{"compound": "Cs₂Rb₂HgBi₂", "space_group": "R3̄m, no. 166", "system": "Sn(Bi), site fraction 1/8", "method": "DD-r2SCANH", "net spin moment of the cell [μB]": 1, "largest spin moment on one atom [μB]": 0.276}
{"compound": "Pd₂NiTe₆", "space_group": "P3̄1m, no. 162", "system": "(101̄0)-oriented surface, 11.9 Å slab", "method": "SOGGA", "work function [eV]": 4.6}
{"compound": "Sr₂PtZn", "space_group": "P2₁/m, no. 11", "system": "(010)-oriented surface, 6.6 Å slab", "method": "BEEF-vdW", "density of states within about 0.2 eV of the Fermi level [states/eV per atom]": 0.496}
{"compound": "cobalt(II) sulfide", "space_group": "P3̄m1, no. 164", "system": "Ni(Co), site fraction 1/18", "method": "r2SCAN", "lattice constant a [Å]": 3.305, "lattice constant c [Å]": 5.232, "mean distance from the doped site to its 8 nearest neighbours [Å]": 2.397, "change in volume per atom [%]": 0.390}